Calculated properties

chlorinated monoclinic HfO2(-111), with 2.3 terminal Cl and 6.9 bridging Cl per nm², tetrakis(ethylmethylamido)hafnium adsorbed, 1.31 nm² cell; transition-state theory on HSE06-D3(BJ)//r2SCAN+rVV10 (remark: not checked against measurements; includes the strain of a crowded layer); Arrhenius desorption activation energy of the intact molecule at 250 °C: 0.90 eV; log10 of the molecular desorption rate constant in s⁻¹ at 150 °C: 8.4; log10 of the molecular desorption rate constant in s⁻¹ at 250 °C: 10.5; log10 of the molecular desorption rate constant in s⁻¹ at 350 °C: 11.9; log10 of the molecular desorption rate constant in s⁻¹ at 450 °C: 12.9
clean W(110), WCl5 adsorbed on a full inhibitor layer of butanethiol (bound by BuSH → C4H9S* + ½ H2; 6.1 per nm²), supercell area of 1.48 nm²; transition-state theory on optB88-vdW//r2SCAN+rVV10 (remark: not checked against measurements; the adsorbed precursor is ionized, so this holds only at about one per cell; with estimated vibrations); Arrhenius desorption activation energy of the intact molecule at 400 °C: 1.03 eV; log10 of the molecular desorption rate constant in s⁻¹ at 250 °C: 7.0; log10 of the molecular desorption rate constant in s⁻¹ at 400 °C: 9.2; log10 of the molecular desorption rate constant in s⁻¹ at 550 °C: 10.6
amorphous SiO2 with 4.1 OH per nm², HfCl4 adsorbed on a full inhibitor layer of (tert-butyl)(dimethylamino)dimethylsilane (bound by SiMe2(tBu)(NMe2) + H* → SiC6H15* + C2H7N; 2.1 per nm²), less one molecule per cell,, 1.45 nm² cell; transition-state theory on optB88-vdW//r2SCAN+rVV10 (remark: not checked against measurements; one patch of a glass that a learned potential made; the slab has a lower form; with estimated vibrations); Arrhenius desorption activation energy of the intact molecule at 250 °C: 1.18 eV; log10 of the molecular desorption rate constant in s⁻¹ at 150 °C: 4.0; log10 of the molecular desorption rate constant in s⁻¹ at 250 °C: 6.7; log10 of the molecular desorption rate constant in s⁻¹ at 350 °C: 8.5
hydroxylated rutile SnO2(110), with 4.7 terminal OH and 4.7 bridging OH per nm², bis(ethylcyclopentadienyl)ruthenium adsorbed, 1.29 nm² cell; transition-state theory on optB88-vdW//r2SCAN+rVV10 (remark: not checked against measurements; an electron probably moves on adsorption; sensitive to the slab's thickness); Arrhenius desorption activation energy of the intact molecule at 250 °C: 1.07 eV; log10 of the molecular desorption rate constant in s⁻¹ at 150 °C: 4.6; log10 of the molecular desorption rate constant in s⁻¹ at 250 °C: 7.1; log10 of the molecular desorption rate constant in s⁻¹ at 350 °C: 8.7; log10 of the molecular desorption rate constant in s⁻¹ at 450 °C: 9.9
wurtzite-phase ZnO(0001) hydroxylated to a coverage of 5.6 bridge-bonded OH per nm², MoF6 adsorbed, supercell area of 1.08 nm²; transition-state theory on ωB97M-V//r2SCAN+rVV10 (remark: not checked against measurements; includes a rearrangement of the surface; the polar slab has an unscreened field); Arrhenius desorption activation energy of the intact molecule at 250 °C: 3.25 eV; log10 of the molecular desorption rate constant in s⁻¹ at 150 °C: -21.4; log10 of the molecular desorption rate constant in s⁻¹ at 250 °C: -13.9; log10 of the molecular desorption rate constant in s⁻¹ at 350 °C: -8.9; log10 of the molecular desorption rate constant in s⁻¹ at 450 °C: -5.3
amorphous MoO3 with 4.1 OH per nm² (a model of molybdenum's native oxide), carrying the product of O-H* + Ru(EtCp)(NC4H4) → O-Ru(EtCp)* + pyrrole, H2 adsorbed, supercell area of 1.46 nm²; transition-state theory on r2SCAN+rVV10 (remark: not checked against measurements; one patch of a glass that a learned potential made; the precursor's own reaction is doubtful); Arrhenius desorption activation energy of the intact molecule at 250 °C: 0.00 eV; log10(A_des / s⁻¹) for molecular desorption at 250 °C: 12.6; log10 of the molecular desorption rate constant in s⁻¹ at 150 °C: 12.6; log10 of the molecular desorption rate constant in s⁻¹ at 250 °C: 12.6; log10 of the molecular desorption rate constant in s⁻¹ at 350 °C: 12.6; log10 of the molecular desorption rate constant in s⁻¹ at 450 °C: 12.5
m-ZrO₂(-111) hydroxylated with 4.5 bridging OH nm⁻², HfCl4 adsorbed on a full inhibitor layer of acetic acid (bound by AcOH + OH* → C2H3O2* + H2O; 4.5 per nm²), less one molecule per cell,, supercell area of 1.33 nm²; transition-state theory on ωB97M-V//r2SCAN+rVV10 (remark: not checked against measurements; with estimated vibrations); Arrhenius desorption activation energy of the intact molecule at 250 °C: 2.48 eV; log10 of the molecular desorption rate constant in s⁻¹ at 150 °C: -12.3; log10 of the molecular desorption rate constant in s⁻¹ at 250 °C: -6.6; log10 of the molecular desorption rate constant in s⁻¹ at 350 °C: -2.8
TiN(111), with a full layer of O in the places of the next N, and H on one O in three, carrying the product of O-H* + Mo(NMe2)4 → O-Mo(NMe2)3* + HNMe2, H2 adsorbed, supercell area of 0.93 nm²; transition-state theory on rev-vdW-DF2//r2SCAN+rVV10 (remark: not checked against measurements; the precursor's own reaction is doubtful); Arrhenius desorption activation energy of the intact molecule at 250 °C: 0.03 eV; log10 of the molecular desorption rate constant in s⁻¹ at 150 °C: 12.7; log10 of the molecular desorption rate constant in s⁻¹ at 250 °C: 12.8; log10 of the molecular desorption rate constant in s⁻¹ at 350 °C: 12.9; log10 of the molecular desorption rate constant in s⁻¹ at 450 °C: 12.9
clean C54-TiSi₂(001), tetrakis(dimethylamido)hafnium adsorbed on a full inhibitor layer of (dimethylamino)trimethylsilane (bound by SiMe3(NMe2) → SiC3H9* + C2H6N*; 1.3 per nm²), less one molecule per cell,, supercell area of 1.57 nm²; transition-state theory on optB88-vdW//r2SCAN+rVV10 (remark: not checked against measurements; the slab has a lower form; with estimated vibrations); Arrhenius desorption activation energy of the intact molecule at 250 °C: 3.24 eV; log10 of the molecular desorption rate constant in s⁻¹ at 150 °C: -14.5; log10 of the molecular desorption rate constant in s⁻¹ at 250 °C: -7.1; log10 of the molecular desorption rate constant in s⁻¹ at 350 °C: -2.1
amorphous WO3 with 4.1 OH per nm² (a model of tungsten's native oxide), carrying the product of O-H* + Ru(dmbd)(CO)3 → O-Ru(CO)3(dmbd·H)*, H2 adsorbed, supercell area of 1.46 nm²; transition-state theory on optB88-vdW//r2SCAN+rVV10 (remark: not checked against measurements; one patch of a glass that a learned potential made); Arrhenius desorption activation energy of the intact molecule at 250 °C: 0.06 eV; log10 of the molecular desorption rate constant in s⁻¹ at 150 °C: 12.4; log10 of the molecular desorption rate constant in s⁻¹ at 250 °C: 12.5; log10 of the molecular desorption rate constant in s⁻¹ at 350 °C: 12.6; log10 of the molecular desorption rate constant in s⁻¹ at 450 °C: 12.7
bare Rh(111), tricarbonyl(trimethylenemethane)ruthenium adsorbed on a full inhibitor layer of (dimethylamino)trimethylsilane (bound by SiMe3(NMe2) → SiC5H14N* + ½ H2; 2.0 per nm²), less one molecule per cell,, 0.99 nm² cell; transition-state theory on rev-vdW-DF2//r2SCAN+rVV10 (remark: not checked against measurements; crowded by its periodic images; its electronic state is in doubt; r2SCAN+rVV10's magnetism here may be an artefact; the inhibitors move aside, over an unknown barrier; with estimated vibrations); Arrhenius desorption activation energy of the intact molecule at 250 °C: 2.94 eV; log10 of the molecular desorption rate constant in s⁻¹ at 150 °C: -15.7; log10 of the molecular desorption rate constant in s⁻¹ at 250 °C: -9.0; log10 of the molecular desorption rate constant in s⁻¹ at 350 °C: -4.5
bare Cu(111), RuO4 adsorbed on a full inhibitor layer of thiophene (bound by thiophene → C4H3S* + ½ H2; 4.7 per nm²), 1.48 nm² cell; transition-state theory on optB88-vdW//r2SCAN+rVV10 (remark: not checked against measurements; it binds more strongly between the inhibitors; the adsorbed precursor is ionized, so this holds only at about one per cell; with estimated vibrations); Arrhenius desorption activation energy of the intact molecule at 250 °C: 0.84 eV; log10 of the molecular desorption rate constant in s⁻¹ at 150 °C: 5.4; log10 of the molecular desorption rate constant in s⁻¹ at 250 °C: 7.3; log10 of the molecular desorption rate constant in s⁻¹ at 350 °C: 8.6
GaN(0001) with every outermost Ga atom capped, 75% by OH and 25% by H₂O, tricarbonyl(trimethylenemethane)ruthenium adsorbed, supercell area of 1.05 nm²; transition-state theory on HSE06-D3(BJ)//r2SCAN+rVV10 (remark: not checked against measurements; the polar slab has an unscreened field; the slab has a lower form); Arrhenius desorption activation energy of the intact molecule at 250 °C: 0.42 eV; log10 of the molecular desorption rate constant in s⁻¹ at 150 °C: 12.0; log10 of the molecular desorption rate constant in s⁻¹ at 250 °C: 13.0
wurtzite CoO(0001) with 5.7 bridging OH per nm² (a model of cobalt's native oxide), bis(cyclopentadienyl)dimethylhafnium adsorbed, 1.40 nm² cell; transition-state theory on r2SCAN+rVV10 (remark: not checked against measurements); Arrhenius desorption activation energy of the intact molecule at 250 °C: 0.74 eV; log10(A_des / s⁻¹) for molecular desorption at 250 °C: 17.6; log10 of the molecular desorption rate constant in s⁻¹ at 150 °C: 8.7; log10 of the molecular desorption rate constant in s⁻¹ at 250 °C: 10.4; log10 of the molecular desorption rate constant in s⁻¹ at 350 °C: 11.5; log10 of the molecular desorption rate constant in s⁻¹ at 450 °C: 12.3
amorphous Al₂O₃ with 7.2 OH per 100 Å² of surface, diethylzinc adsorbed on a full inhibitor layer of (dimethylamino)trimethylsilane (bound by SiMe3(NMe2) + H* → SiC3H9* + C2H7N; 2.7 per nm²), less one molecule per cell,, supercell area of 1.11 nm²; transition-state theory on HSE06-D3(BJ)//r2SCAN+rVV10 (remark: not checked against measurements; one patch of a glass that a learned potential made; the slab has a lower form; with estimated vibrations); Arrhenius desorption activation energy of the intact molecule at 250 °C: 1.25 eV; log10 of the molecular desorption rate constant in s⁻¹ at 150 °C: 3.8; log10 of the molecular desorption rate constant in s⁻¹ at 250 °C: 6.7; log10 of the molecular desorption rate constant in s⁻¹ at 350 °C: 8.6
amorphous InGaZnO4 with 6.9 OH per nm², (cyclopentadienyl)tris(dimethylamido)hafnium adsorbed, 1.16 nm² cell; transition-state theory on optB88-vdW//r2SCAN+rVV10 (remark: not checked against measurements; one patch of a glass that a learned potential made; the slab has a lower form); Arrhenius desorption activation energy of the intact molecule at 250 °C: 2.46 eV; log10 of the molecular desorption rate constant in s⁻¹ at 150 °C: -6.5; log10 of the molecular desorption rate constant in s⁻¹ at 250 °C: -0.9; log10 of the molecular desorption rate constant in s⁻¹ at 350 °C: 2.9; log10 of the molecular desorption rate constant in s⁻¹ at 450 °C: 5.7
pristine cubic TaN(100), distorted, MoO2Cl2 adsorbed on a full inhibitor layer of pyridine (bound by pyridine → C5H4N* + ½ H2; 5.2 per nm²), less one molecule per cell,, supercell area of 1.54 nm²; transition-state theory on optB88-vdW//r2SCAN+rVV10 (remark: not checked against measurements; its electronic state is in doubt; the ideal slab's distortion is peculiar to this cell; with estimated vibrations); Arrhenius desorption activation energy of the intact molecule at 400 °C: 3.24 eV; log10 of the molecular desorption rate constant in s⁻¹ at 250 °C: -11.4; log10 of the molecular desorption rate constant in s⁻¹ at 400 °C: -4.4; log10 of the molecular desorption rate constant in s⁻¹ at 550 °C: 0.0
bare Ru(0001), H2 adsorbed on a full inhibitor layer of CF3COOH (bound by CF3COOH → C2O2F3* + ½ H2; 6.3 per nm²), 1.57 nm² cell; transition-state theory on r2SCAN+rVV10 (remark: this method missed its lab check on layers' densities and losses); Arrhenius desorption activation energy of the intact molecule at 250 °C: 0.54 eV; log10(A_des / s⁻¹) for molecular desorption at 250 °C: 15.3; log10 of the molecular desorption rate constant in s⁻¹ at 150 °C: 8.9; log10 of the molecular desorption rate constant in s⁻¹ at 250 °C: 10.1; log10 of the molecular desorption rate constant in s⁻¹ at 350 °C: 11.0; log10 of the molecular desorption rate constant in s⁻¹ at 450 °C: 11.5
a-Si₃N₄ with 4.3 F/nm² and 4.3 NH/nm², tetrakis(ethylmethylamido)hafnium adsorbed, supercell area of 1.16 nm²; transition-state theory on optB88-vdW//r2SCAN+rVV10 (remark: not checked against measurements; crowded by its periodic images; one patch of a glass that a learned potential made; the slab has a lower form); Arrhenius desorption activation energy of the intact molecule at 250 °C: 1.35 eV; log10 of the molecular desorption rate constant in s⁻¹ at 150 °C: 5.4; log10 of the molecular desorption rate constant in s⁻¹ at 250 °C: 8.5; log10 of the molecular desorption rate constant in s⁻¹ at 350 °C: 10.6; log10 of the molecular desorption rate constant in s⁻¹ at 450 °C: 12.0
clean Mo(110), MoO2Cl2 adsorbed on a full inhibitor layer of benzenethiol (bound by PhSH → C6H5S* + ½ H2; 2.0 per nm²), less one molecule per cell,, supercell area of 1.54 nm²; transition-state theory on r2SCAN+rVV10 (remark: not checked against measurements; with estimated vibrations); Arrhenius desorption activation energy of the intact molecule at 400 °C: 4.67 eV; log10(A_des / s⁻¹) for molecular desorption at 400 °C: 18.2; log10 of the molecular desorption rate constant in s⁻¹ at 250 °C: -26.9; log10 of the molecular desorption rate constant in s⁻¹ at 400 °C: -16.8; log10 of the molecular desorption rate constant in s⁻¹ at 550 °C: -10.5
bare β-Mo2N(001), MoO2Cl2 adsorbed, supercell area of 1.44 nm²; transition-state theory on optB88-vdW//r2SCAN+rVV10 (remark: not checked against measurements; its electronic state is in doubt; r2SCAN+rVV10's magnetism here may be an artefact; the slab has a lower form); Arrhenius desorption activation energy of the intact molecule at 250 °C: 5.06 eV; log10 of the molecular desorption rate constant in s⁻¹ at 150 °C: -40.9; log10 of the molecular desorption rate constant in s⁻¹ at 250 °C: -29.4; log10 of the molecular desorption rate constant in s⁻¹ at 350 °C: -21.6; log10 of the molecular desorption rate constant in s⁻¹ at 450 °C: -16.0
amorphous-like RuO₂ layer on Ru(0001) with 3.8 surface OH per nm² (modelling Ru's native oxide), tricarbonyl(trimethylenemethane)ruthenium adsorbed on a full inhibitor layer of pyridine (bound by pyridine → pyridine*; 1.9 per nm²), supercell area of 1.57 nm²; transition-state theory on rev-vdW-DF2//r2SCAN+rVV10 (remark: not checked against measurements; its electronic state is in doubt; one patch of a glass that a learned potential made; the reference layer relaxed to a lower form; with estimated vibrations); Arrhenius desorption activation energy of the intact molecule at 250 °C: 0.79 eV; log10 of the molecular desorption rate constant in s⁻¹ at 150 °C: 8.1; log10 of the molecular desorption rate constant in s⁻¹ at 250 °C: 9.9; log10 of the molecular desorption rate constant in s⁻¹ at 350 °C: 11.1